Crystal  Case  Theory  Remark  Result
W(110) (clean surface)  reaction HfCp2Me2 → Hf(C5H5)2Me* + Me* (HfCp2Me2 = bis(cyclopentadienyl)dimethylhafnium) at a full inhibitor layer of (dimethylamino)trimethylsilane (bound by SiMe3(NMe2) → SiC5H14N* + ½ H2; 2.0 per nm²), less one molecule per cell,, surface cell area 1.48 nm²  r2SCAN+rVV10  not checked against measurements  adsorbed-product state energy with respect to the isolated reactants -2.29 eV
amorphous SiO2  reaction Si-O + HBr → Si-Br + H-O of one molecule with one Si-O bond, at one 1.6 Å bond picked as typical, with the attacked Si bonded to 4 O, and the leaving O to 2 Si at an angle of 165° to the bond, with the molecule beside it, before it reacts  r2SCAN+rVV10  a learned potential made the glass  net Bader charge of the silicon atom under attack 3.26 e; q_Bader(leaving O) -1.65 e; Bader charge on the Br atom of the molecule -0.18 e; Bader charge of the transferred hydrogen 0.19 e
MgO:Be (rock salt, 3 Be_Mg in 16 f.u.)  minimum-energy configuration among those sampled, fully optimized, Cm symmetry, a ≤ b ≤ c in pseudocubic notation  PBEsol  not checked against measurements  length of lattice vector a 4.188 Å; unit cell parameter b 4.192 Å; lattice parameter c 4.192 Å; formula unit volume Vfu 18.40 Å^3; maximum lattice angle deviation from 90° 0.6 deg
CF₃C(O)O* → CF₃* + CO₂* on Ir(211)  -  rev-vdW-DF2  not checked against measurements  ΔEr (each adsorbed species calculated separately) 0.00 eV
amorphous indium-zinc oxide (1:1 In:Zn)  O atom (bonded to 3 In and 1 Zn; 2.73 Å from the defect) at an O vacancy (charge 0; the missing O was bonded to 3 In; nearest metals In at 1.8 Å, In at 1.9 Å, In at 2.7 Å, Zn at 3.0 Å and Zn at 3.3 Å)  r2SCAN  not checked against measurements; a learned potential made the glass; with the core hole its sign may differ  initial-state ΔBE(O 1s) vs. the O mean in the defect-free film -0.07 eV; O 1s binding energy shift in the initial-state approximation, relative to the same atom without the defect 0.12 eV
adsorbate-free Cu(111) surface  ordered monolayer of the alkyne C14H26 (R-C≡CH → RCC* + ½ H2, R = dodecyl), 3.64 molecules/nm², 1 per cell  rev-vdW-DF2  this kind of calculation missed its lab check  SAM thickness (uncoated surface's top atom to molecules' top atom, H atoms excluded) 11.5 Å
the gas-phase dissociative electron attachment e⁻ + Zn(NEt2)2 → Zn(NEt2) + NEt2⁻  -  B2GP-PLYP-D3(BJ)//ωB97X-D3(BJ)  not checked against measurements  reaction threshold energy from thermochemistry at 0 K 2.50 eV
wurtzite GaN with Mg on 37.5% of the cation sites and W on 12.5% of the cation sites  stress-free, one quasi-random Ga24Mg18W6N48 cell  r2SCAN  not checked against measurements; the gap is narrow, which makes responses unsure  √(C33^D/ρ) 5.98 km s⁻¹
amorphous 5:1:3 indium-gallium-zinc oxide  O atom (bonded to 2 In and 2 Zn; 3.00 Å from the defect) at an O vacancy (charge +2; the missing O was bonded to 3 In and 1 Zn; nearest metals In at 2.3 Å, In at 2.3 Å, Zn at 2.6 Å, In at 2.6 Å and In at 3.7 Å)  r2SCAN  not checked against measurements; a learned potential made the glass; without the cell's charged background, about 0.2 eV higher per unit of positive charge; with the core hole its sign may differ  initial-state ΔBE(O 1s) vs. the O mean in the defect-free film 0.53 eV; O 1s binding energy shift in the initial-state approximation, relative to the same atom without the defect 0.28 eV
low-density a-InGaZnO₄ model with ρ = 5.53 g·cm⁻³  Zn atom (bonded to 5 O; to 4 O without the defect; 3.99 Å from the defect) at an O vacancy (charge 0; the missing O was bonded to 3 In and 1 Ga; nearest metals In at 2.2 Å, Ga at 2.2 Å, In at 2.4 Å, In at 2.8 Å and In at 3.0 Å)  HSE06 on r2SCAN geometries  such values missed their lab check; a learned potential made the glass  C_Q (e²qQ/h) of ⁶⁷Zn 20.8 MHz
reaction Ga(SiH₃)(g) + e⁻ → Ga⁻(g) + SiH₃(g)  -  CCSD(T)//ωB97X-D3(BJ)  not checked against measurements; an atom's spin-orbit lowering may be too small  reaction threshold energy from thermochemistry at 0 K 1.99 eV
reaction Ru(dmbd)(CO)3* → Ru(CO)3* + dmbd* on Ru(0001) precovered with 10.1 H per nm²  1.59 nm² cell, dmbd: 2,3-dimethylbutadiene  optB88-vdW//rev-vdW-DF2  the same calculation in rev-vdW-DF2 missed its lab check on clean surfaces' barriers; the search may have missed a lower arrangement of the layer; a lower path may have been missed; only an estimate, as no saddle converged  activation energy from the adsorbed reactant 0.79 eV; transition-state energy referenced to the vapour-phase reactant -2.25 eV